## Zr₃NbC₄(011̄8) surface [#166], Zr₃NbC₄ termination above Zr₃NbC₄
r2SCAN meta-GGA results
tensile surface stress τ averaged over in-plane directions: 2.8 N/m

## Sr₃Sc₂O₆(101) surface [#139], ScO termination above O
r2SCAN meta-GGA results
tensile surface stress τ averaged over in-plane directions: 1.7 N/m

## HfZrO [P21/c], (010) surface, ending in half a plane of O over HfZr
r2SCAN meta-GGA results
tensile surface stress τ averaged over in-plane directions: 0.6 N/m

## La₂IrPd₃Ga₄(112) surface [#115], PdGa termination above La₂IrPdGa₂
r2SCAN meta-GGA results
tensile surface stress τ averaged over in-plane directions: 1.3 N/m

## Tb₂Al₃Si₂(112̄) surface [#12], Si termination above Tb₂Al₃
r2SCAN meta-GGA results
tensile surface stress τ averaged over in-plane directions: 0.7 N/m

## V3Al2C [P4132], (110) surface, ending in 2 V over 2 Al
r2SCAN meta-GGA results
tensile surface stress τ averaged over in-plane directions: 1.5 N/m

## titanium diantimonide(100) surface [#140], Sb termination above Ti
r2SCAN meta-GGA results
tensile surface stress τ averaged over in-plane directions: 0.4 N/m

## alpha-La₂W₂O₉(010) surface, W termination above 2 O
r2SCAN meta-GGA results
tensile surface stress τ averaged over in-plane directions: 0.7 N/m

## YbSn3 [Pm-3m], (110) surface, ending in half a plane of Sn over YbSn
r2SCAN meta-GGA results
tensile surface stress τ averaged over in-plane directions: 0.5 N/m

## Y₃Mg₃PdGa₂(101̄0) surface [#189], Y termination above Ga
r2SCAN meta-GGA results
tensile surface stress τ averaged over in-plane directions: 0.4 N/m

## Sb₃Se₄(101̄1) surface [#166], Se termination above Sb, Se and Sb
r2SCAN+rVV10 results
tensile surface stress τ averaged over in-plane directions: 0.7 N/m

## YAgTe₂(001) surface [#113], 2 Te termination above Y
r2SCAN+rVV10 results
tensile surface stress τ averaged over in-plane directions: 1.1 N/m